First-principles data

1. ordered BaMg$_{0.25}$Cd$_{0.75}$ (Im$\bar{3}$m, #229): HSE06 B$_{0}$ 18 GPa